Simulation summary

Within HSE06 hybrid DFT, the (10-10) InLiSe$_2$ surface (R-3m) (film 11.2 angstroms in thickness) is found to have a work function of 5.5 eV. Within r2SCAN meta-GGA, the (10-10) Co$_3$Nb$_2$Ge surface (P6$_3$/mmc) (film 8.4 angstroms in thickness) is found to have a work function of 4.3 eV. the (11-20) Cu$_2$Ta surface (P6/mmm) (film 8.4 angstroms in thickness) was studied in rev-vdW-DF2, where its work function equals 5.2 eV. The (110) surface of VWFe2 (P4/mmm) (3.9 Å film) was studied in PBEsol+SOC (remark: doubtful), where its work function equals 4.3 eV. Within DFT (PBEsol), a film, in (001) orientation, of Ru$_6$Mo (film thickness ~12 Å, {210}-oriented with respect to the parent cubic axes, Fe in place of the outermost Ru) is found to have a work function of 4.3 eV. Within HSE06 hybrid DFT, a (100) film of LaCoNiAs2 (about 8 Å thick) (remark: doubtful) is found to have a work function of 4.1 eV. The (010) surface of Li3OsO4 (C2/m) (7.2 Å film) was studied in HSE06 hybrid DFT (remark: not the ground state), where its work function equals 5.5 eV. The (110) surface of Pt3Ag2 (I4/mmm) (7.8 Å film) was studied in r²SCAN+D3(BJ)+SOC, where its work function equals 5.0 eV. Within r2SCAN meta-GGA, the (001) CoY$_3$ surface (Pnma) (film 6.2 angstroms in thickness) is found to have a work function of 3.2 eV. the (10-11) BiSc$_6$O$_{12}$ surface (R-3) (film 11.9 angstroms in thickness) was studied in HSEsol, where its work function equals 7.1 eV. the (311) L12 PtFe$_3$ surface (Pm-3m) (film 4.4 angstroms in thickness) was studied in HSE06 hybrid DFT, where its work function equals 4.4 eV. the (100) PtZnCaGe$_2$ surface (I-4m2) (film 4.2 angstroms in thickness) was studied in HSE06 hybrid DFT, where its work function equals 3.7 eV.